Relaxed structures from a DFT study of these cases:
- N on O's site with added H near the interface of amorphous Al2O3 on amorphous In3GaZn2O8
- N on O's site near the interface of amorphous Al2O3 on amorphous In3GaZn2O8

They can include metastable forms and reference structures, such as a clean host or a free molecule. Learned potentials proposed many of the starting structures, and made any amorphous part.

A periodic cell (Al52Ga10HIn30NO157Zn20, charge +6), relaxed in r2SCAN:
271
Lattice="11 0 0 0 11 0 0 0 26.1985" pbc="T T T"
O 0.404 10.136 0.222
O 7.587 9.475 0.275
In 8.306 3.54 0.367
In 2.571 3.788 0.561
O 5.58 7.15 0.6
Zn 6.978 0.246 0.789
Zn 3.618 0.382 0.778
O 9.304 5.209 0.954
Ga 5.752 5.262 1.034
In 9.476 9.207 1.044
In 3.543 7.498 1.124
O 6.046 3.222 1.169
O 1.415 7.806 1.201
O 3.87 5.253 1.416
In 0.147 6.121 1.358
Zn 0.103 2.542 1.568
O 9.244 2.269 1.716
O 3.311 9.727 1.759
O 3.336 2.095 1.897
Zn 1.373 9.775 1.972
O 1.094 4.074 2.264
O 5.894 0.131 2.438
O 9.503 7.567 2.363
O 0.902 0.889 2.554
Zn 8.482 5.844 2.597
O 8.886 10.594 2.56
In 5.362 2.126 2.747
O 6.575 5.654 2.717
O 4.025 7.311 3.248
Ga 10.359 0.231 3.442
Ga 2.384 1.635 3.439
Zn 3.982 5.163 3.37
Zn 8.886 2.831 3.474
O 0.609 6.617 3.649
In 4.259 9.558 3.592
O 0.244 9.552 3.658
O 7.228 1.996 4.01
O 9.442 4.599 3.955
In 7.281 10.681 4.04
O 4.628 3.51 4.147
Ga 10.223 7.833 4.064
O 3.585 0.478 4.304
In 0.628 4.544 4.265
Zn 2.347 7.214 4.315
O 6.088 9.024 4.34
In 6.274 6.951 4.411
O 10.124 1.585 4.659
O 1.759 2.653 4.865
O 2.645 5.356 4.864
O 8.505 7.213 4.909
O 2.857 8.866 5.272
Zn 1.077 9.633 5.424
In 6.214 3.088 5.491
O 8.811 10.247 5.547
O 6.757 5.142 5.592
In 8.893 5.16 5.919
O 10.815 8.164 5.922
Zn 4.394 0.603 6.035
O 6.423 0.604 6.084
In 8.719 1.242 6.188
In 3.051 3.881 6.173
Zn 0.851 1.711 6.279
O 0.059 4.815 6.313
O 5.167 7.064 6.252
O 8.032 3.18 6.64
O 4.526 2.466 6.653
In 8.765 8.44 6.672
Zn 0.355 6.569 6.957
In 3.892 8.353 7.074
O 0.866 10.72 7.06
Zn 5.746 5.552 7.215
O 10.403 2.009 7.486
O 9.29 6.517 7.582
O 2.035 2.759 7.743
O 4.251 10.426 7.7
O 1.835 7.632 7.856
O 4.069 4.736 8.044
O 7.192 8.875 7.982
In 6.405 10.842 8.079
Ga 1.047 9.266 8.166
O 8.24 0.83 8.354
In 7.621 2.923 8.648
In 10.187 0.287 8.674
In 3.923 2.574 8.688
O 6.74 4.914 8.845
O 10.239 9.157 8.769
In 0.391 3.124 9.027
O 5.871 1.796 9.089
Zn 8.501 5.758 9.126
O 4.313 7.974 9.19
O 9.337 3.922 9.574
Zn 2.351 7.471 9.825
In 6.496 8.17 9.778
O 1.811 9.651 9.833
In 4.742 5.352 9.917
In 3.871 10.136 9.873
O 0.009 1.345 10.209
O 5.973 10.18 10.244
Ga 10.104 8.094 10.305
O 3.153 1.207 10.371
O 8.464 7.274 10.43
O 1.746 3.848 10.499
O 0.506 6.987 10.575
O 4.567 3.454 10.752
Zn 1.362 0.274 11.003
Zn 5.704 1.809 11.016
O 5.973 6.56 11.056
O 7.892 1.74 11.196
O 3.138 6.23 11.174
Ga 2.974 2.792 11.419
H 9.271 10.057 11.535
In 9.037 3.544 11.609
O 10.024 9.456 11.681
In 1.244 5.463 11.815
N 8.509 0.808 11.874
O 3.821 9.385 11.91
Zn 7.716 6.676 12.241
In 4.535 7.382 12.344
O 10.784 4.041 12.387
Zn 5.685 10.231 12.386
O 9.429 1.231 12.538
O 7.763 4.755 12.622
O 5.464 1.068 12.705
O 6.315 8.467 12.769
O 1.602 0.161 12.932
O 2.886 2.889 13.244
Ga 10.003 8.908 13.495
In 2.509 9.35 13.529
O 8.696 7.644 13.653
O 0.696 8.301 13.791
Ga 1.804 1.587 14.034
O 1.022 5.529 13.999
O 3.417 7.437 14.001
Al 10.889 4.18 14.13
O 5.766 3.591 14.216
Ga 6.104 1.713 14.308
Al 7.52 4.172 14.307
O 7.917 2.337 14.454
Zn 3.956 4.034 14.513
O 0.508 2.675 14.727
In 7.061 8.599 14.688
O 6.567 10.649 14.781
O 9.387 4.581 14.904
O 9.672 10.041 14.945
Al 0.796 6.975 14.972
O 7.218 5.625 15.382
In 9.187 1.063 15.495
O 3.006 9.335 15.573
O 1.906 0.959 15.823
Al 3.651 7.55 15.842
O 4.059 5.619 15.858
Al 8.927 5.984 15.934
O 10.251 7.229 15.866
O 5.598 7.629 15.97
O 5.342 1.526 16.085
O 1.961 6.803 16.223
O 3.002 3.353 16.293
Al 5.754 5.79 16.439
Al 9.828 8.923 16.398
Al 6.257 0.054 16.484
Al 1.975 10.359 16.478
Al 1.173 2.523 16.565
O 8.112 8.431 16.614
Al 2.388 5.098 16.681
O 10.415 1.977 16.913
O 7.939 0.318 16.999
O 0.651 4.262 16.958
O 0.383 9.69 17.021
Al 4.579 2.791 17.098
O 5.739 4.13 17.303
O 5.543 9.762 17.399
Al 9.824 3.582 17.495
O 8.912 5.129 17.491
Al 6.576 8.211 17.541
O 3.777 7.806 17.821
O 8.106 2.857 17.914
O 6.64 6.375 17.983
O 2.766 10.503 18.085
Al 7.3 4.435 18.151
O 2.555 5.269 18.424
Al 4.149 9.412 18.401
Al 7.948 1.225 18.519
O 1.483 2.372 18.508
O 4.177 1.983 18.597
Al 0.755 9.596 18.793
Al 2.715 6.945 18.95
Al 2.617 1.09 19.072
Al 1.132 4.375 19.125
O 6.459 0.571 19.206
O 10.361 3.493 19.236
O 1.363 8.029 19.205
O 6.849 8.518 19.279
O 10.129 9.1 19.345
O 9.383 0.868 19.482
Al 10.936 1.786 19.514
O 0.076 5.768 19.479
O 0.912 0.176 19.586
Al 7.241 6.791 19.738
O 7.573 4.726 19.891
Al 9.468 5.055 20.042
Al 10.668 7.434 19.988
Al 5.117 1.498 20.099
O 8.95 6.812 20.062
O 4.531 9.358 20.157
Al 6.386 9.938 20.379
Al 9.465 10.341 20.39
O 3.478 6.762 20.523
O 3.391 0.849 20.628
O 1.919 4.235 20.829
O 5.96 6.35 20.878
O 5.979 2.796 21.007
O 0.559 1.907 21.208
O 7.967 10.196 21.158
Al 6.15 4.606 21.349
Al 4.862 7.703 21.34
O 5.605 0.309 21.464
Al 0.987 0.202 21.604
Al 2.986 5.464 21.604
O 2.049 9.793 21.573
O 9.837 4.67 21.717
O 0.131 7.433 21.692
Al 3.804 10.337 21.651
O 10.433 10.43 21.82
O 6.194 8.746 21.971
Al 1.443 3.085 22.105
O 4.404 4.559 22.181
Al 6.534 1.617 22.36
Al 1.7 8.16 22.424
Al 0.165 5.759 22.597
O 3.671 8.364 22.569
O 8.213 2.186 22.666
O 1.956 6.315 22.75
Al 7.55 9.528 22.746
O 7.214 4.808 22.832
Al 8.772 3.922 22.916
O 2.837 2.437 23.008
O 0.72 4.068 23.307
O 3.994 10.903 23.402
O 1.072 0.502 23.455
Al 4.202 3.419 23.523
O 8.991 8.85 23.538
Al 10.432 9.96 23.508
O 7.059 0.063 23.636
O 5.631 2.379 23.714
Al 2.704 0.93 23.936
O 0.78 8.833 23.895
O 10.07 5.866 23.997
O 5.062 6.472 23.962
Al 6.582 5.75 24.223
Al 4.186 7.925 24.21
Al 8.556 1.458 24.289
Al 5.439 10.8 24.427
Al 9.315 7.336 24.513
O 9.865 0.313 24.608
O 9.329 3.354 24.555
O 5.451 9.082 24.82
Al 0.013 4.062 24.913
O 7.606 7.063 24.886
O 4.053 3.421 25.3
Al 0.544 0.715 25.372
O 2.866 8.07 25.353
O 2.351 0.748 25.608
Al 5.724 2.616 25.605
O 6.582 4.585 25.558
O 7.492 1.786 25.682
Al 1.086 8.462 25.652
O 0.445 2.47 25.823
Al 6.597 8.19 25.843
O 5.215 0.784 25.886
O 1.073 5.058 25.944
O 10.331 7.812 25.867

A periodic cell (Al52Ga10HIn30NO157Zn20, charge +6), relaxed in r2SCAN:
271
Lattice="11 0 0 0 11 0 0 0 26.1985" pbc="T T T"
O 0.405 10.082 0.237
O 7.598 9.473 0.279
In 8.305 3.507 0.473
O 5.585 7.149 0.646
In 2.622 3.738 0.658
Zn 7.012 0.244 0.827
Zn 3.669 0.336 0.806
O 9.31 5.181 1.007
Ga 5.78 5.259 1.063
In 3.528 7.447 1.115
In 9.468 9.138 1.092
O 6.067 3.187 1.198
O 1.39 7.732 1.181
In 0.17 6.026 1.424
O 3.909 5.205 1.457
Zn 0.128 2.443 1.635
O 9.267 2.233 1.787
O 3.327 9.664 1.758
O 3.347 2.038 1.949
Zn 1.393 9.735 1.965
O 1.109 3.997 2.314
O 9.508 7.501 2.397
O 5.901 0.098 2.452
O 0.915 0.819 2.621
O 8.903 10.543 2.619
Zn 8.511 5.761 2.677
In 5.375 2.102 2.797
O 6.591 5.606 2.767
O 4.074 7.238 3.209
Zn 4.121 5.131 3.425
Ga 10.374 0.154 3.528
Ga 2.396 1.558 3.505
Zn 8.934 2.737 3.587
O 0.252 9.458 3.611
In 4.356 9.494 3.557
O 0.624 6.528 3.664
O 7.218 1.953 3.981
O 9.485 4.529 4.022
Ga 10.24 7.76 4.097
In 7.31 10.717 4.136
O 3.631 0.408 4.31
O 4.681 3.459 4.268
In 0.666 4.457 4.346
Zn 2.397 7.114 4.252
O 6.181 8.987 4.323
In 6.371 6.916 4.474
O 10.131 1.512 4.747
O 2.68 5.289 4.873
O 1.776 2.56 4.953
O 8.537 7.146 4.977
O 3.016 8.717 5.196
Zn 1.245 9.478 5.266
In 6.322 2.889 5.609
O 8.819 10.214 5.638
O 6.816 4.987 5.663
O 10.861 8.14 5.908
In 8.936 5.095 5.992
Zn 4.344 0.517 6.077
O 6.405 0.595 6.126
In 3.166 3.798 6.131
O 5.293 7.049 6.302
O 0.085 4.776 6.404
In 9.05 1.087 6.502
Zn 1.096 1.508 6.489
O 8.206 3.034 6.738
O 1.437 10.634 6.744
O 4.547 2.369 6.76
In 8.815 8.426 6.755
Zn 0.393 6.574 6.998
In 3.904 8.278 7.075
Zn 5.79 5.49 7.231
O 9.341 6.509 7.616
O 4.291 10.345 7.717
O 2.047 2.81 7.782
O 1.819 7.774 7.848
O 10.66 1.403 7.893
O 4.105 4.726 8.068
O 7.26 8.91 8.104
Ga 0.998 9.476 8.057
In 6.387 10.846 8.123
O 8.187 0.851 8.539
In 7.577 2.947 8.725
O 10.215 9.245 8.674
In 3.918 2.625 8.77
O 6.769 4.935 8.898
In 0.369 3.073 9.005
Zn 8.558 5.75 9.163
O 4.334 7.857 9.208
O 5.842 1.863 9.26
O 9.382 3.902 9.528
In 9.803 0.145 9.592
Zn 2.342 7.415 9.736
O 1.697 9.904 9.732
In 3.773 10.159 9.817
In 4.766 5.452 9.917
In 6.548 8.204 9.901
O 5.867 10.196 10.241
Ga 10.179 8.131 10.251
O 3.035 1.304 10.403
O 8.536 7.263 10.431
O 0.547 6.958 10.457
O 1.564 3.876 10.599
O 10.765 1.647 10.706
O 4.459 3.588 10.864
Zn 1.286 0.356 11.021
Zn 5.682 2.082 11.189
O 3.133 6.249 11.188
O 6.04 6.553 11.16
N 8.269 0.537 11.443
O 10.189 9.572 11.416
O 7.85 1.826 11.506
Ga 2.856 2.873 11.458
In 9.436 3.348 11.545
O 3.659 9.365 11.807
In 1.239 5.576 11.89
Zn 7.889 6.435 12.171
In 4.514 7.417 12.33
Zn 5.439 10.338 12.289
O 7.998 10.902 12.411
O 7.86 4.506 12.519
O 10.615 4.518 12.597
O 6.144 8.658 12.741
O 5.235 1.142 12.752
O 1.513 0.12 12.924
Ga 9.963 8.985 13.154
O 2.686 2.926 13.308
H 8.026 1.919 13.372
O 8.629 7.731 13.468
In 2.395 9.315 13.453
O 0.608 8.206 13.631
Ga 1.548 1.588 13.951
O 3.364 7.471 13.975
O 1.195 5.43 14.138
O 10.882 2.334 14.202
Al 7.507 4.169 14.228
O 7.934 2.179 14.308
O 5.787 3.505 14.267
Al 10.905 4.152 14.349
Ga 5.946 1.583 14.386
Zn 3.943 3.979 14.483
In 7.034 8.702 14.565
O 9.71 10.041 14.744
Al 0.794 6.973 14.894
O 6.477 10.729 14.861
O 9.289 4.447 15.044
O 7.186 5.659 15.278
In 9.475 1.052 15.423
O 2.954 9.418 15.496
O 10.218 7.204 15.75
O 1.778 1.073 15.759
O 4.031 5.639 15.78
Al 3.62 7.632 15.794
Al 8.873 6.007 15.902
O 5.574 7.675 15.913
O 5.377 1.571 16.206
O 1.931 6.911 16.199
Al 9.828 8.929 16.181
O 3.042 3.363 16.332
O 0.637 4.198 16.345
Al 5.73 5.849 16.364
Al 1.953 10.45 16.415
Al 2.347 5.158 16.507
O 8.107 8.492 16.488
Al 6.342 0.12 16.594
Al 1.319 2.552 16.722
O 8.081 0.412 16.918
O 0.335 9.757 16.928
O 10.527 2.023 16.956
Al 4.613 2.872 17.142
O 5.751 4.219 17.284
Al 9.809 3.645 17.352
O 5.565 9.786 17.389
O 8.955 5.235 17.499
Al 6.595 8.252 17.468
O 8.136 2.951 17.813
O 3.738 7.857 17.771
O 6.672 6.434 17.91
O 2.818 10.635 17.982
Al 7.319 4.532 18.112
O 2.378 5.303 18.288
Al 4.131 9.463 18.339
Al 8.021 1.318 18.445
O 1.557 2.504 18.536
O 4.196 2.095 18.643
Al 0.665 9.672 18.715
Al 2.625 6.988 18.856
O 6.498 0.664 19.07
Al 2.651 1.147 19.08
O 10.44 3.603 19.1
O 1.319 8.127 19.137
O 6.858 8.56 19.222
Al 1.161 4.458 19.301
O 10.095 9.198 19.364
O 0.932 0.254 19.483
O 9.395 0.988 19.496
Al 10.962 1.866 19.465
O 0.111 5.86 19.537
Al 7.24 6.845 19.705
O 7.589 4.796 19.85
Al 9.473 5.126 19.994
O 8.951 6.878 20.041
Al 10.651 7.535 19.999
Al 5.179 1.585 20.083
O 4.51 9.41 20.102
Al 6.394 9.974 20.319
O 3.418 6.776 20.433
Al 9.467 10.454 20.401
O 3.405 0.925 20.632
O 5.934 6.396 20.823
O 1.958 4.275 20.896
O 6.036 2.856 21.018
O 7.961 10.239 21.123
O 0.61 1.965 21.156
Al 4.815 7.761 21.235
O 5.649 0.372 21.376
Al 6.174 4.663 21.364
Al 1.014 0.266 21.64
O 9.89 4.656 21.631
Al 3.006 5.538 21.632
O 2.081 9.856 21.573
Al 3.833 10.433 21.605
O 0.127 7.523 21.694
O 10.446 10.511 21.825
O 6.151 8.793 21.895
Al 1.453 3.104 22.159
O 4.428 4.626 22.186
Al 6.593 1.668 22.396
Al 1.699 8.217 22.426
O 3.656 8.295 22.549
Al 0.127 5.796 22.566
O 8.254 2.299 22.738
O 1.905 6.339 22.75
Al 7.496 9.567 22.7
O 7.231 4.893 22.843
O 2.877 2.525 23.048
Al 8.871 4.133 23.014
O 0.666 4.08 23.341
O 1.139 0.638 23.432
O 4.037 10.943 23.352
O 8.926 8.861 23.485
Al 10.357 9.94 23.485
O 7.005 0.077 23.577
Al 4.242 3.505 23.565
O 5.657 2.446 23.724
O 9.813 5.876 23.782
Al 2.777 0.988 23.947
O 0.77 8.907 23.888
O 4.998 6.397 24.081
Al 4.162 7.887 24.207
Al 8.685 1.593 24.33
Al 6.562 5.751 24.271
Al 5.445 10.786 24.425
Al 9.23 7.351 24.474
O 9.907 0.319 24.581
O 9.404 3.369 24.642
O 5.423 9.063 24.812
O 7.55 7.09 24.905
Al 0.13 3.855 24.996
O 4.068 3.4 25.344
O 2.831 8.037 25.336
Al 0.612 0.61 25.36
O 2.417 0.62 25.591
Al 5.755 2.603 25.62
O 6.615 4.577 25.598
Al 1.052 8.43 25.646
O 7.538 1.78 25.69
O 10.297 7.79 25.796
O 5.244 0.775 25.88
O 0.519 2.333 25.885
Al 6.566 8.207 25.878
O 1.082 4.961 25.984

A periodic cell (Al52Ga10HIn30NO157Zn20, charge +6), relaxed in r2SCAN:
271
Lattice="11 0 0 0 11 0 0 0 26.1985" pbc="T T T"
O 0.392 10.06 0.224
O 7.587 9.455 0.281
In 8.298 3.498 0.429
In 2.593 3.741 0.617
O 5.58 7.127 0.62
Zn 6.986 0.227 0.799
Zn 3.644 0.33 0.783
Ga 5.766 5.241 1.042
O 9.28 5.172 1
In 3.53 7.44 1.109
In 9.46 9.133 1.073
O 6.042 3.193 1.181
O 1.394 7.722 1.188
O 3.886 5.205 1.429
In 0.138 6.035 1.388
Zn 0.113 2.462 1.609
O 3.314 9.663 1.748
O 9.255 2.23 1.762
O 3.331 2.043 1.918
Zn 1.38 9.717 1.951
O 1.089 4.012 2.293
O 5.886 0.086 2.438
O 9.486 7.502 2.391
O 0.905 0.818 2.585
O 8.892 10.541 2.593
Zn 8.482 5.768 2.656
In 5.353 2.092 2.763
O 6.565 5.606 2.757
O 4.079 7.239 3.21
Zn 4.098 5.134 3.39
Ga 10.365 0.164 3.487
Ga 2.383 1.562 3.464
In 4.343 9.511 3.54
Zn 8.918 2.748 3.551
O 0.237 9.465 3.602
O 0.606 6.541 3.662
O 7.203 1.956 3.947
O 9.463 4.536 4.009
Ga 10.223 7.769 4.083
In 7.306 10.711 4.092
O 4.657 3.465 4.221
Zn 2.381 7.128 4.231
O 3.631 0.43 4.29
In 0.641 4.471 4.319
O 6.156 9.004 4.334
In 6.335 6.928 4.451
O 10.111 1.511 4.711
O 2.661 5.301 4.847
O 1.749 2.566 4.901
O 8.515 7.155 4.963
O 2.995 8.733 5.177
Zn 1.219 9.489 5.261
In 6.301 2.928 5.549
O 6.784 5.014 5.643
O 8.804 10.203 5.607
O 10.844 8.143 5.904
Zn 4.36 0.541 6.05
In 8.914 5.117 5.968
O 6.448 0.636 6.121
In 3.137 3.791 6.075
O 5.303 7.09 6.313
In 8.964 1.097 6.429
Zn 1.046 1.499 6.403
O 0.07 4.769 6.404
O 4.54 2.398 6.7
O 8.185 3.06 6.682
In 8.793 8.425 6.734
O 1.425 10.633 6.751
Zn 0.378 6.573 6.978
In 3.9 8.318 7.051
Zn 5.757 5.503 7.212
O 9.315 6.51 7.602
O 2.03 2.783 7.714
O 4.295 10.383 7.695
O 10.605 1.456 7.765
O 1.823 7.76 7.834
Ga 1.013 9.453 8.049
O 4.088 4.747 8.055
O 7.261 8.952 8.095
In 6.384 10.879 8.11
O 8.182 0.879 8.569
In 3.887 2.642 8.703
In 7.559 2.977 8.651
O 10.223 9.241 8.657
In 0.344 3.102 8.919
O 6.757 4.951 8.882
O 5.814 1.862 9.124
Zn 8.55 5.761 9.166
O 4.32 7.959 9.204
In 9.885 0.182 9.435
O 9.355 3.896 9.517
Zn 2.337 7.458 9.726
O 1.696 9.887 9.744
In 3.777 10.165 9.807
In 4.767 5.447 9.911
In 6.534 8.236 9.873
Ga 10.129 8.198 10.279
O 5.874 10.246 10.266
O 3.085 1.296 10.39
O 1.703 3.937 10.397
O 8.509 7.292 10.408
O 0.506 7.02 10.457
O 10.828 1.627 10.556
O 4.519 3.565 10.816
Zn 1.301 0.377 11.038
Zn 5.71 2.04 11.046
O 3.13 6.279 11.146
O 6.018 6.596 11.136
O 7.696 1.768 11.418
Ga 2.87 2.91 11.369
O 10.06 9.658 11.419
In 9.287 3.252 11.522
In 1.202 5.551 11.741
O 3.694 9.441 11.848
N 8.065 0.74 12.182
Zn 7.876 6.523 12.178
In 4.507 7.444 12.328
Zn 5.516 10.324 12.274
O 10.896 4.003 12.38
O 7.955 4.599 12.496
O 9.143 0.919 12.678
O 5.249 1.196 12.8
O 6.166 8.652 12.79
O 1.535 0.2 12.955
H 4.346 1.579 12.952
O 3.052 2.733 13.216
Ga 9.956 9.106 13.197
O 8.662 7.797 13.455
In 2.422 9.361 13.494
O 0.597 8.378 13.719
O 1.014 5.619 13.912
O 3.356 7.469 13.962
Ga 1.797 1.605 14.051
Al 10.931 4.245 14.102
O 5.819 3.582 14.153
Al 7.603 4.179 14.213
Ga 6.189 1.745 14.474
O 7.971 2.373 14.514
Zn 4.017 4.045 14.532
In 7.077 8.709 14.607
O 0.626 2.798 14.739
O 9.65 10.067 14.833
O 6.582 10.812 14.827
O 9.419 4.619 14.85
Al 0.765 7.049 14.892
O 7.234 5.642 15.287
In 9.188 1.022 15.516
O 2.981 9.367 15.533
O 1.902 0.989 15.829
O 4.062 5.654 15.807
O 10.218 7.238 15.794
Al 3.636 7.584 15.795
Al 8.929 5.983 15.897
O 5.6 7.667 15.906
O 5.347 1.586 16.182
O 1.932 6.831 16.155
O 3.017 3.397 16.288
Al 9.824 8.94 16.256
Al 5.775 5.838 16.368
O 8.097 8.505 16.527
Al 1.966 10.382 16.465
Al 6.264 0.107 16.582
Al 1.188 2.562 16.567
Al 2.372 5.146 16.654
O 10.421 2.009 16.859
O 7.964 0.321 17.045
O 0.656 4.292 16.974
O 0.353 9.713 16.971
Al 4.56 2.862 17.153
O 5.739 4.186 17.265
O 8.905 5.131 17.444
O 5.523 9.766 17.374
Al 9.818 3.588 17.479
Al 6.585 8.24 17.487
O 3.753 7.821 17.784
O 8.097 2.875 17.906
O 6.667 6.413 17.918
Al 7.298 4.462 18.119
O 2.776 10.537 18.058
O 2.553 5.299 18.398
Al 4.133 9.419 18.381
Al 7.95 1.258 18.545
O 1.478 2.383 18.495
O 4.155 2.055 18.64
Al 0.705 9.612 18.755
Al 2.697 6.971 18.932
Al 2.608 1.103 19.073
Al 1.121 4.4 19.093
O 6.426 0.598 19.154
O 10.358 3.501 19.212
O 1.343 8.056 19.164
O 6.841 8.538 19.239
O 10.107 9.117 19.345
O 0.06 5.789 19.441
O 9.382 0.899 19.502
Al 10.941 1.803 19.523
O 0.904 0.18 19.564
Al 7.232 6.81 19.707
O 7.564 4.757 19.855
Al 9.46 5.065 20.023
Al 10.653 7.45 19.968
Al 5.113 1.529 20.114
O 8.939 6.825 20.052
O 4.516 9.366 20.138
Al 6.372 9.948 20.355
Al 9.461 10.359 20.391
O 3.445 6.778 20.511
O 3.383 0.857 20.627
O 1.898 4.249 20.817
O 5.942 6.363 20.844
O 6.003 2.814 21.011
O 7.953 10.208 21.134
O 0.575 1.903 21.205
Al 4.841 7.713 21.314
O 5.617 0.333 21.439
Al 6.159 4.623 21.352
Al 0.988 0.199 21.618
Al 2.971 5.471 21.596
O 2.053 9.792 21.571
Al 3.803 10.355 21.636
O 9.868 4.636 21.665
O 0.134 7.438 21.666
O 10.427 10.435 21.822
O 6.171 8.758 21.944
Al 1.434 3.097 22.103
O 4.395 4.569 22.171
Al 6.566 1.639 22.381
Al 1.692 8.155 22.416
Al 0.13 5.756 22.574
O 3.659 8.334 22.569
O 8.227 2.258 22.719
Al 7.522 9.544 22.723
O 7.216 4.848 22.835
O 1.923 6.297 22.752
O 2.827 2.46 23.022
Al 8.835 4.06 22.998
O 0.68 4.052 23.323
O 4.004 10.909 23.377
O 1.09 0.506 23.453
Al 4.2 3.439 23.533
O 8.95 8.845 23.515
Al 10.394 9.931 23.499
O 7.033 0.063 23.61
O 5.628 2.399 23.716
O 9.861 5.846 23.834
Al 2.72 0.935 23.936
O 0.755 8.818 23.886
O 5.02 6.429 24.007
Al 6.559 5.741 24.243
Al 4.165 7.898 24.212
Al 8.62 1.517 24.31
Al 5.435 10.786 24.419
Al 9.251 7.326 24.482
O 9.876 0.293 24.602
O 9.375 3.333 24.62
O 5.421 9.067 24.828
O 7.56 7.067 24.896
Al 0.094 3.867 24.961
O 4.043 3.393 25.314
O 2.836 8.022 25.345
Al 0.574 0.611 25.37
O 2.379 0.639 25.598
Al 5.729 2.601 25.604
O 6.589 4.562 25.57
Al 1.054 8.398 25.643
O 7.507 1.769 25.688
O 10.3 7.75 25.831
O 5.225 0.769 25.88
O 0.492 2.346 25.865
Al 6.57 8.187 25.861
O 1.053 4.965 25.96
